1. amorphous-phase InGaZnO4, Ga atom (neighbours O at 1.85, 1.85 and 1.86 Å; H at 1.63 Å; nearest metal Zn at 3.17 Å; 1.63 Å from the defect) at an O vacancy holding one H (charge +1; as H on metal; the missing O was bonded to 2 Ga and 1 Zn; nearest metals Ga at 1.8 Å, Zn at 2.0 Å, Ga at 2.8 Å, Zn at 3.2 Å and In at 3.3 Å): HSE06 on r2SCAN geometries (remark: such values missed their lab check; a learned potential made the glass) quadrupole coupling C_Q of ⁷¹Ga -5.6 MHz, field-gradient asymmetry η 0.70